Calculated properties

## RuCuSn₄ (I4/mcm)
r²SCAN results
absorption cross section per unit volume of a small sphere in water from 400 to 700 nm: 8.5 μm²/μm³
absorption cross section per unit volume of a small sphere in water from 700 to 1350 nm: 4.0 μm²/μm³

## La₄GeBiSe₂ (P2/m)
r²SCAN+rVV10 results
absorption cross section per unit volume of a small sphere in water from 400 to 700 nm: 12 μm²/μm³
absorption cross section per unit volume of a small sphere in water from 700 to 1350 nm: 6.2 μm²/μm³

## La₆Al₂CO (Fm3̄m)
r²SCAN results
absorption cross section per unit volume of a small sphere in water from 400 to 700 nm: 22 μm²/μm³
absorption cross section per unit volume of a small sphere in water from 700 to 1350 nm: 3.9 μm²/μm³

## Sr₂Mg (P4/mmm)
r²SCAN results
absorption cross section per unit volume of a small sphere in water from 400 to 700 nm: 49 μm²/μm³
absorption cross section per unit volume of a small sphere in water from 700 to 1350 nm: 7.2 μm²/μm³

## YSn3 (Amm2)
r²SCAN results
absorption cross section per unit volume of a small sphere in water from 400 to 700 nm: 12 μm²/μm³
absorption cross section per unit volume of a small sphere in water from 700 to 1350 nm: 2.9 μm²/μm³

## Hf6AuSn2 (P-62m)
r²SCAN results
absorption cross section per unit volume of a small sphere in water from 400 to 700 nm: 16 μm²/μm³
absorption cross section per unit volume of a small sphere in water from 700 to 1350 nm: 4.7 μm²/μm³

## Pt₂Zn (Pnma)
r²SCAN results
absorption cross section per unit volume of a small sphere in water from 400 to 700 nm: 14 μm²/μm³
absorption cross section per unit volume of a small sphere in water from 700 to 1350 nm: 3.0 μm²/μm³

## Ca₂NiPt₃Ge₄ (P4̄m2)
r²SCAN results
absorption cross section per unit volume of a small sphere in water from 400 to 700 nm: 29 μm²/μm³
absorption cross section per unit volume of a small sphere in water from 700 to 1350 nm: 4.7 μm²/μm³

## ZnIn₄ (I4/m)
r²SCAN results
absorption cross section per unit volume of a small sphere in water from 400 to 700 nm: 2.9 μm²/μm³
absorption cross section per unit volume of a small sphere in water from 700 to 1350 nm: 0.94 μm²/μm³

## Hf₆InN (R3̄)
r²SCAN results
absorption cross section per unit volume of a small sphere in water from 400 to 700 nm: 15 μm²/μm³
absorption cross section per unit volume of a small sphere in water from 700 to 1350 nm: 5.0 μm²/μm³

## Ti₅CrFe₄ (P4/mmm)
r²SCAN results
absorption cross section per unit volume of a small sphere in water from 400 to 700 nm: 7.1 μm²/μm³
absorption cross section per unit volume of a small sphere in water from 700 to 1350 nm: 3.0 μm²/μm³

## Sc₂CoAl₈ (P4/mmm)
r²SCAN results
absorption cross section per unit volume of a small sphere in water from 400 to 700 nm: 12 μm²/μm³
absorption cross section per unit volume of a small sphere in water from 700 to 1350 nm: 4.9 μm²/μm³